Calculated properties

Q: What does LAK on r2SCAN geometries give for an O atom (bonded to 1 In and 3 Zn; 3.42 Å from the defect) at an O vacancy holding one H (charge +1; as H on metal; the missing O was bonded to 2 Ga and 1 Zn; nearest metals Ga at 1.7 Å, Zn at 1.8 Å, Ga at 2.8 Å, Zn at 3.4 Å and Ga at 3.7 Å) in amorphous InGaZnO₄ with a low mass density of 5.24 g cm⁻³ (remark: such values missed their lab check; a learned potential made the glass; the structure isn't a minimum in HSE06; includes a lasting rearrangement of the glass)?
A: The ¹⁷O quadrupole coupling constant (C_Q) is 1.49 MHz.